AK13 predicts that InAsO4 (I41/a) has a calculated smallest direct gap of 2.708 eV.